DFT results

Mg2OS [Pmmn]; HSE06 with spin-orbit coupling; n-side electron DOS mass 0.55 m0; calculated smallest vertical gap relative to the band gap E_g 0.01 eV